Q: What does hybrid DFT (HSE06) give for a (11-20)-oriented slab of VGaO2 (about 8 Å thick (on the ordered crystal's own axes))?
A: The theoretical band gap is 0.00 eV.

When CdSiAs2 (I-42d) is measured, the band gap is 1.6 eV.
Q: What does hybrid DFT (HSE06) give for chalcopyrite cadmium silicon arsenide?
A: The theoretical band gap is 1.54 eV.